DFT results

| Compound | Space group | System | Functional | Shear modulus [GPa] | Young's modulus [GPa] | expt. |
|---|---|---|---|---|---|---|
| SmPt2Si2 | P4/nmm | - | DFT (r2SCAN) | 51.4 | 140 | - |
| GaCu₂BS₄ | I-4 | - | DFT (r2SCAN) | 50 | 129 | - |
| anti-La2O3-type Mg₃N₂ | - | - | DFT (r2SCAN) | 49 | 130 | - |
| Ga₂CeH₂ | P-3m1 | - | DFT (r2SCAN) | 63 | 147 | - |
| Al₃Cr₄ | I4/mmm | - | DFT (r2SCAN) | 63 | 157 | - |
| stannite-type ZnCu₂GeSe₄ | - | - | DFT (r2SCAN) | 30 | 79 | - |
| MgLi₂GeO₄ | Pmn2₁ | - | DFT (r2SCAN) | 47 | 120 | - |
| NaP₅ | Pnma | - | DFT (r2SCAN) | 22 | 56 | - |
| SrPdIn3 | Pnma | - | DFT (r2SCAN) | 27 | 70 | - |
| ZnZr | Pm-3m | - | DFT (r2SCAN) | 53 | 137 | - |
| Ga₇Ni₂Y₂Ge | I4mm | - | DFT (r2SCAN) | 53 | 134 | - |
| AgCo₂La₂ | P4/mbm | - | DFT (r2SCAN) | 18 | 48 | - |
| MnCaSe₂ | P3m1 | - | r2SCAN+rVV10 | 15 | 41 | - |
| Ti3VMo | P21/m | - | DFT (r2SCAN) | 52 | 138 | - |
| SnSr₂S₄ | Ama2 | - | DFT (r2SCAN) | 17 | 45 | - |
| Fe₄CoZnO₈ | F-43m | - | r2SCAN+U | 74 | 195 | Co0.5Zn0.5Fe2O4 (alloy, Fd-3m): Young's modulus = 164 GPa (polycrystal, sintered, measured density 5.19 g/cm3) |
| wurtzite MgTe | - | - | DFT (r2SCAN) | 13 | 35 | - |
| CuSe₂ | Pa-3 | - | DFT (r2SCAN) | 29 | 77 | - |
| AlCo₃Fe₂ | P-3m1 | - | DFT (r2SCAN) | 123 | 308 | - |
| LiPH₂Se₂ | C2/m | - | DFT (r2SCAN) | 6 | 14 | - |
| Al₂FeO₄ | Imma | - | r2SCAN+U | 102 | 264 | Al2FeO4 (hercynite spinel, Fd-3m): shear modulus = 84 GPa |
| Nb₅Sr₂O₉ | P4/mmm | - | DFT (PBEsol) | 105 | 267 | - |
| FeSbTe | P2₁/c | - | DFT (r2SCAN) | 63 | 147 | - |
| MgHf2N3 | Pnma | - | DFT (r2SCAN) | 183.4 | 440 | - |
| MoW₃S₈ | P-6m2 | - | r2SCAN+rVV10 | 42 | 103 | - |
| AlMg₂Sc | Pmmm | - | DFT (r2SCAN) | 34 | 86 | - |
| AlSI | P2₁/m | - | DFT (r2SCAN) | 6 | 16 | - |
| BaYSb | I4/mmm | no spin | DFT (r2SCAN) | 16.2 | 42.1 | - |
| Li5YO4 | P2/m | - | DFT (r2SCAN) | 66 | 161 | - |
| Cr₂CeSi₂C | P4/mmm | spin polarization neglected | DFT (r2SCAN) | 124 | 303 | - |
| Pd₅Mg₂ | C2/c | - | DFT (r2SCAN) | 45 | 121 | - |
| Al11O15N | P1 | - | r2SCAN+rVV10 | 128 | 323 | - |